α-quartz SiO2 (space group P3221), interstitial F next to interstitial H, charge -1, spin 1/2, about C1 symmetry, nucleus: O with 2 Si at 1.60 to 1.62 Å, 2.57 Å from the atom with the most spin, the higher in isotropic coupling's size of 2 such by PBEsol on HSE06 geometries (remark: this charge is never the stable one) → isotropic ¹⁷O hyperfine coupling a -5.83 MHz, axial ¹⁷O hyperfine coupling b (A∥ = a + 2b) -2.61 MHz, quadrupole coupling eQVzz/h of ¹⁷O -4.97 MHz, net spin on the atom (in its Voronoi cell) 0.015 electrons